| crystal | symmetry | case | functional | formation enthalpy [eV/atom] | experimental value |
|---|---|---|---|---|---|
| Na3Bi2O6 | P2/c, No. 13 | - | r²SCAN | -1.4 | - |
| BaTa2O6 | P4/m, No. 83 | - | r²SCAN | -3.3 | - |
| CaLa3Sb4S12 | P1, No. 1 | - | r²SCAN | -1.3 | - |
| Ac3AgS2 | Cmcm, No. 63 | - | r²SCAN+rVV10 | -1.6 | - |
| SrIrTlH6 | F-43m, No. 216 | - | r²SCAN | -0.4 | - |
| Pt2Ag2Hg | I4/mmm, No. 139 | spin-paired calculation | r²SCAN | 0.0 | - |
| Na3Dy4AgCu24O32 | Im-3, No. 204 | - | r²SCAN+U | -1.3 | - |
| InAl4N5 | I-4, No. 82 | - | r²SCANh | -1.3 | - |
| BiSnSe3 | P2_1/m, No. 11 | - | r²SCAN+rVV10 | -0.4 | - |
| Er2Zr3Sn4 | P2_1/c, No. 14 | - | r²SCAN | -0.7 | - |
| BiAs3O6 | Pnma, No. 62 | - | r²SCAN+rVV10 | -1.3 | - |
| CoAlO3 | R32 | - | r²SCAN | -2.3 | - |
| Mg2Sc2Sn2O9 | P-3c1, No. 165 | - | r²SCAN | -2.8 | - |
| SmPdSn | P-62m, No. 189 | - | r²SCAN | -1.0 | - |
| La4SnBiON | Pmn21 | - | r²SCAN | -1.7 | - |
| Cu2WTe4 | Pban, No. 50 | - | r²SCAN+rVV10 | -0.1 | - |
| Mn5AlB4 | Pmmm, No. 47 | - | r²SCAN | -0.4 | - |
| Sc12Co2Ru2IrSn | Immm, No. 71 | - | r²SCAN | -0.5 | - |
| GeO | P2_12_12_1, No. 19 | - | HSE06 | -1.1 | GeO (phase not stated): formation enthalpy = -261.9 kJ/mol, or -1.357 eV/atom (298 K) |
| Ni3Al4O9 | Cm, No. 8 | - | r²SCAN | -2.5 | - |
| WRu2Os | Cmcm | - | r²SCAN | -0.1 | - |
| NaMn5Ir4As | P4/nmm, No. 129 | - | r²SCAN | -0.5 | - |
| LiZnTi4O8 | F-43m, No. 216 | - | r²SCAN | -2.9 | - |
| PbSn3O8 | P2/m, No. 10 | - | r²SCAN+rVV10 | -1.7 | - |